Computed values

r2SCAN gives Sc4AuGeC in Cmcm a PDOS(E$_{F}$) of scandium 3d orbitals per eV per atom of Sc of 0.55, a PDOS(E$_{F}$) of gold 5d orbitals per eV per atom of Au of 0.045, a PDOS(E$_{F}$) of germanium 4s orbitals per eV per atom of Ge of 0.007, a PDOS(E$_{F}$) of germanium 4p orbitals per eV per atom of Ge of 0.088 and a PDOS(E$_{F}$) of carbon 2p orbitals per eV per atom of C of 0.075. r2SCAN gives La$_{4}$MgAg$_{5}$ in P4/mmm a PDOS(E$_{F}$) of lanthanum 5d orbitals per eV per atom of La of 1.43, a PDOS(E$_{F}$) of lanthanum 4f orbitals per eV per atom of La of 0.13 and a PDOS(E$_{F}$) of silver 4d orbitals per eV per atom of Ag of 0.078.